First-principles data

[Boltzmann equation in r2SCAN] CoRu₃Sb₉Te₃ [No. 146], temperature: 300, grain: 50: mean lattice thermal conductivity at 300 K by the Boltzmann equation in r2SCAN = 10.98 W/(m K), lattice thermal conductivity in its worst direction at 300 K by the Boltzmann equation in r2SCAN = 10.76 W/(m K), ratio of the best direction's lattice thermal conductivity to the worst's at 300 K by the Boltzmann equation in r2SCAN = 1.06, mean width of the phonons, as a share of their frequency, at 300 K by the Boltzmann equation in r2SCAN = 0.33 %, share of the lattice thermal conductivity that is tunnelling between modes at 300 K by the Boltzmann equation in r2SCAN = 0.82 %, mean lattice thermal conductivity in r2SCAN at 300 K in grains of 50 nm = 3.2 W/(m K)
[Boltzmann equation in r2SCAN] Cs2TlCdGaSe4 [P212121], temperature: 300: mean lattice thermal conductivity at 300 K by the Boltzmann equation in r2SCAN = 0.23 W/(m K), lattice thermal conductivity in its worst direction at 300 K by the Boltzmann equation in r2SCAN = 0.18 W/(m K), ratio of the best direction's lattice thermal conductivity to the worst's at 300 K by the Boltzmann equation in r2SCAN = 1.94, mean width of the phonons, as a share of their frequency, in r2SCAN at 300 K = 6.1 %, share of the lattice thermal conductivity that is tunnelling between modes in r2SCAN at 300 K = 48 %
[Boltzmann equation in r2SCAN+rVV10] HfBr₂ [No. 194], temperature: 300: mean lattice thermal conductivity at 300 K by the Boltzmann equation in r2SCAN = 18.18 W/(m K), lattice thermal conductivity in its worst direction at 300 K by the Boltzmann equation in r2SCAN = 1.30 W/(m K), ratio of the best direction's lattice thermal conductivity to the worst's at 300 K by the Boltzmann equation in r2SCAN = 20.44, mean width of the phonons, as a share of their frequency, at 300 K by the Boltzmann equation in r2SCAN = 0.43 %, share of the lattice thermal conductivity that is tunnelling between modes at 300 K by the Boltzmann equation in r2SCAN = 0.14 %
[Boltzmann equation in r2SCAN] YAgO₂ [No. 194], temperature: 300: mean lattice thermal conductivity at 300 K by the Boltzmann equation in r2SCAN = 18.14 W/(m K), lattice thermal conductivity in its worst direction at 300 K by the Boltzmann equation in r2SCAN = 14.59 W/(m K), ratio of the best direction's lattice thermal conductivity to the worst's at 300 K by the Boltzmann equation in r2SCAN = 1.73, mean width of the phonons, as a share of their frequency, at 300 K by the Boltzmann equation in r2SCAN = 1.69 %, share of the lattice thermal conductivity that is tunnelling between modes at 300 K by the Boltzmann equation in r2SCAN = 0.98 %
[Boltzmann equation in r2SCAN] Mo₂O₃(PO₄)₂ [No. 42], temperature: 300: mean lattice thermal conductivity at 300 K by the Boltzmann equation in r2SCAN = 1.85 W/(m K), lattice thermal conductivity in its worst direction at 300 K by the Boltzmann equation in r2SCAN = 1.29 W/(m K), ratio of the best direction's lattice thermal conductivity to the worst's at 300 K by the Boltzmann equation in r2SCAN = 2.19, mean width of the phonons, as a share of their frequency, at 300 K by the Boltzmann equation in r2SCAN = 5.68 %, share of the lattice thermal conductivity that is tunnelling between modes at 300 K by the Boltzmann equation in r2SCAN = 29.41 %
[Boltzmann equation in r2SCAN+rVV10] Cs₂ZnSnS₄ [No. 15], temperature: 300: mean lattice thermal conductivity at 300 K by the Boltzmann equation in r2SCAN = 0.78 W/(m K), lattice thermal conductivity in its worst direction at 300 K by the Boltzmann equation in r2SCAN = 0.46 W/(m K), ratio of the best direction's lattice thermal conductivity to the worst's at 300 K by the Boltzmann equation in r2SCAN = 2.07, mean width of the phonons, as a share of their frequency, in r2SCAN with dispersion forces at 300 K = 3.5 %, share of the lattice thermal conductivity that is tunnelling between modes in r2SCAN with dispersion forces at 300 K = 19 %
[Boltzmann equation in r2SCAN+rVV10] NaAl2GeAs [P3m1], temperature: 300: mean lattice thermal conductivity at 300 K by the Boltzmann equation in r2SCAN = 5.63 W/(m K), lattice thermal conductivity in r2SCAN with dispersion forces at 300 K in the worst direction = 1.48 W/(m K), ratio of the lattice thermal conductivity in r2SCAN with dispersion forces at 300 K in the best direction to that in the worst = 5.2, mean width of the phonons, as a share of their frequency, in r2SCAN with dispersion forces at 300 K = 1.8 %, share of the lattice thermal conductivity that is tunnelling between modes at 300 K by the Boltzmann equation in r2SCAN = 1.61 %
[Boltzmann equation in r2SCAN] AuAlO₂ [No. 166], temperature: 300: mean lattice thermal conductivity at 300 K by the Boltzmann equation in r2SCAN = 38.75 W/(m K), lattice thermal conductivity in its worst direction at 300 K by the Boltzmann equation in r2SCAN = 35.19 W/(m K), ratio of the best direction's lattice thermal conductivity to the worst's at 300 K by the Boltzmann equation in r2SCAN = 1.15, mean width of the phonons, as a share of their frequency, at 300 K by the Boltzmann equation in r2SCAN = 0.79 %, share of the lattice thermal conductivity that is tunnelling between modes at 300 K by the Boltzmann equation in r2SCAN = 0.39 %
[Boltzmann equation in r2SCAN] Mg₃Ta₆O₁₁ [No. 164], temperature: 300: mean lattice thermal conductivity at 300 K by the Boltzmann equation in r2SCAN = 17.44 W/(m K), lattice thermal conductivity in its worst direction at 300 K by the Boltzmann equation in r2SCAN = 14.10 W/(m K), ratio of the best direction's lattice thermal conductivity to the worst's at 300 K by the Boltzmann equation in r2SCAN = 1.36, mean width of the phonons, as a share of their frequency, at 300 K by the Boltzmann equation in r2SCAN = 0.87 %, share of the lattice thermal conductivity that is tunnelling between modes at 300 K by the Boltzmann equation in r2SCAN = 1.41 %
[Boltzmann equation in r2SCAN] Mg₂Ni₂Al₂O₉ [No. 165], temperature: 300: mean lattice thermal conductivity at 300 K by the Boltzmann equation in r2SCAN = 17.06 W/(m K), lattice thermal conductivity in r2SCAN at 300 K in the worst direction = 15.9 W/(m K), ratio of the best direction's lattice thermal conductivity to the worst's at 300 K by the Boltzmann equation in r2SCAN = 1.22, mean width of the phonons, as a share of their frequency, at 300 K by the Boltzmann equation in r2SCAN = 0.77 %, share of the lattice thermal conductivity that is tunnelling between modes at 300 K by the Boltzmann equation in r2SCAN = 3.95 %
[Boltzmann equation in r2SCAN+rVV10] As₂Te₂Se [No. 14], temperature: 300: mean lattice thermal conductivity at 300 K by the Boltzmann equation in r2SCAN = 1.66 W/(m K), lattice thermal conductivity in its worst direction at 300 K by the Boltzmann equation in r2SCAN = 0.74 W/(m K), ratio of the best direction's lattice thermal conductivity to the worst's at 300 K by the Boltzmann equation in r2SCAN = 3.44, mean width of the phonons, as a share of their frequency, at 300 K by the Boltzmann equation in r2SCAN = 1.21 %, share of the lattice thermal conductivity that is tunnelling between modes at 300 K by the Boltzmann equation in r2SCAN = 3.82 %
[Boltzmann equation in r2SCAN] ZnGaPS [No. 160], temperature: 300, grain: 20: mean lattice thermal conductivity at 300 K by the Boltzmann equation in r2SCAN = 24.43 W/(m K), lattice thermal conductivity in its worst direction at 300 K by the Boltzmann equation in r2SCAN = 20.31 W/(m K), ratio of the best direction's lattice thermal conductivity to the worst's at 300 K by the Boltzmann equation in r2SCAN = 1.30, mean width of the phonons, as a share of their frequency, at 300 K by the Boltzmann equation in r2SCAN = 1.32 %, share of the lattice thermal conductivity that is tunnelling between modes at 300 K by the Boltzmann equation in r2SCAN = 1.60 %, mean lattice thermal conductivity in r2SCAN at 300 K in grains of 20 nm = 4.03 W/(m K)